DFT results

Q: What does HSE06+D3(BJ) give for Ta₃S₂ (I4/mmm, #139)?
A: The calculated E_gap is 0.00 eV.

Q: What does HSE06+D3(BJ) give for PdO₂ (palladium(IV) oxide) (P-3m1, #164) (in the unit cell of NiO₂)?
A: The calculated E_gap is 2.64 eV.

Task: estimate the evGW0@r2SCAN result for InTlSr₂Br₂Cl₄ (P1, #1).
Answer: calculated E_gap 5.85 eV

Q: What does DD-RSH-CAM give for SnRbKCl₆ (P3m1, #156)?
A: The calculated E_gap is 6.35 eV.

Task: estimate the evGW0@r2SCAN result for ScAsSSe₃ (P1, #1).
Answer: calculated E_gap 1.58 eV

Task: estimate the HISS result for Pd₇V (I4/mmm, #139) (+2% strain along [110], no Poisson relaxation).
Answer: calculated E_gap 0.00 eV

Q: What does WC give for Al₂NiPtTi₂ (P-6m2, #187)?
A: The calculated E_gap is 0.00 eV.

Q: What does HSE06+D3(BJ) give for Sb2SSeTe (P21/m)?
A: The calculated E_gap is 0.45 eV.

Task: estimate the PBEsol result for PtNb₂Ta₂ (Cm, #8) (+2.4% axial strain in the [010] direction).
Answer: calculated E_gap 0.00 eV

Task: estimate the r2SCAN+rVV10 result for SnZr₂S₂Se₄ (P3m1, #156).
Answer: calculated E_gap 0.53 eV

Task: estimate the r2SCAN+SOC result for MgSe (magnesium selenide) (P4₂/mnm, #136).
Answer: calculated E_gap 3.23 eV
As measured, MgSe (zincblende, F-43m) has a band gap of 4.0 eV.

Task: estimate the PBEsol result for ordered ZnS₀.₈Te₀.₂ (P3m1, #156) (remark: doubtful: the gap is so narrow that the bands may be crossed or inverted).
Answer: calculated E_gap 0.14 eV

Task: estimate the LDA+SOC result for zinc-blende GaAs (F-43m) (+1.2% uniaxial strain along [111]) (remark: doubtful: the gap is so narrow that the bands may be crossed or inverted).
Answer: calculated E_gap 0.09 eV
In experiments on unstrained GaAs (cubic, F-43m), the band gap is 1.42 eV (direct).

Q: What does DD-r2SCANH give for KNa2BN2 (I4/mmm)?
A: The calculated E_gap is 4.47 eV.

Q: What does HSE06 give for AlGeO₃ (P-31m, #162)?
A: The calculated E_gap is 5.04 eV.

Q: What does PBEsol give for stannite-type AZTS ((001) in-plane biaxial strain of +1.5%) (remark: doubtful: the gap is so narrow that the bands may be crossed or inverted)?
A: The calculated E_gap is 0.08 eV.